At the r²SCAN level, a Zn atom (bonded to 3 O; 2.79 Å from the defect) at interstitial H (charge +1; as a hydroxyl; nearest metals Ga at 2.4 Å, Zn at 2.6 Å, Zn at 2.7 Å, Zn at 2.8 Å and Ga at 3.2 Å) in amorphous In-Ga-Zn-O (In:Ga:Zn = 1:3:6) (remark: such values missed their lab check; a learned potential made the glass) shows a C_Q(⁶⁷Zn) of 52.7 MHz and an asymmetry ηQ of the quadrupole coupling tensor of 0.53.
According to LAK on r2SCAN geometries, a Zn atom (bonded to 5 O at 1.93 to 2.27 Å) in amorphous In-Ga-Zn-O (In:Ga:Zn = 1:1:2) (defect-free, quenched sample 3) (remark: such values missed their lab check; a learned potential made the glass) has a C_Q(⁶⁷Zn) of 15.2 MHz.
According to LAK on r2SCAN geometries, a Zn atom (bonded to 3 O; to 4 O without the defect; 2.56 Å from the defect) at an O vacancy (charge 0; the missing O was bonded to 1 In and 2 Zn; nearest metals In at 2.0 Å, Zn at 2.2 Å, Zn at 2.6 Å, Ga at 3.1 Å and Ga at 3.3 Å) in underdense amorphous InGaZnO4 of density 4.75 g/cm³ (remark: such values missed their lab check; a learned potential made the glass; includes a lasting rearrangement of the glass) has a C_Q(⁶⁷Zn) of 47.4 MHz.
According to HSE06 on r2SCAN geometries, a Zn atom (bonded to 4 O; 3.69 Å from the defect) at interstitial H (charge -1; as a hydroxyl; nearest metals Zn at 2.3 Å, In at 2.6 Å, Ga at 2.7 Å, In at 2.8 Å and Ga at 2.8 Å) in amorphous In-Ga-Zn-O (In:Ga:Zn = 1:1:4) (remark: such values missed their lab check; a learned potential made the glass; it may ionize in a larger cell; metals trap two of the electrons, and in HSE06 such forms are almost never as stable as charge +1) has a C_Q(⁶⁷Zn) of 23.9 MHz.
At the HSE06 on r2SCAN geometries level, a Zn atom (bonded to 4 O and 1 H; to 4 O without the defect; 1.72 Å from the defect) at interstitial H (charge -1; as H on metal; nearest metals Zn at 1.7 Å, Zn at 1.7 Å, In at 2.6 Å, Zn at 2.8 Å and Zn at 3.0 Å) in amorphous In-Zn oxide (In:Zn = 1:3) (remark: such values missed their lab check; a learned potential made the glass; usually not the lowest form at this charge; includes a lasting rearrangement of the glass) shows a C_Q(⁶⁷Zn) of -10.3 MHz.
At the HSE06 on r2SCAN geometries level, a Zn atom (bonded to 4 O; 2.51 Å from the defect) at an O vacancy holding one H (charge +1; as H on metal; the missing O was bonded to 3 In and 1 Zn; nearest metals In at 2.0 Å, In at 2.3 Å, In at 2.5 Å, Zn at 2.6 Å and Zn at 2.6 Å) in amorphous In-Zn oxide (In:Zn = 1:1) (remark: such values missed their lab check; a learned potential made the glass) shows a C_Q(⁶⁷Zn) of 40.4 MHz.
At the HSE06 on r2SCAN geometries level, a Zn atom (bonded to 4 O; 3.15 Å from the defect) at interstitial H (charge +1; as a hydroxyl; nearest metals Zn at 2.3 Å, Zn at 2.4 Å, Zn at 2.5 Å, Zn at 2.7 Å and Zn at 2.7 Å) in a-GaZnO (Ga:Zn = 1:5) (remark: such values missed their lab check; a learned potential made the glass; includes a lasting rearrangement of the glass) shows a C_Q(⁶⁷Zn) of 15.7 MHz.
At the LAK on r2SCAN geometries level, a Zn atom (bonded to 4 O; 3.64 Å from the defect) at an O vacancy holding two H (charge 0; as two H on metals; the missing O was bonded to 4 In; nearest metals In at 1.9 Å, In at 2.2 Å, In at 2.4 Å, In at 2.4 Å and Ga at 3.4 Å) in amorphous In-Ga-Zn-O (In:Ga:Zn = 3:1:2) (remark: such values missed their lab check; a learned potential made the glass) shows a C_Q(⁶⁷Zn) of 26.2 MHz.
According to r²SCAN, a Zn atom (bonded to 5 O at 2.05 to 2.22 Å) in amorphous In-Ga-Zn-O (In:Ga:Zn = 4:2:3) (defect-free, quenched sample 2) (remark: such values missed their lab check; a learned potential made the glass; the sign means little, as η is near 1) has a C_Q(⁶⁷Zn) of -9.5 MHz and an asymmetry ηQ of the quadrupole coupling tensor of 0.94.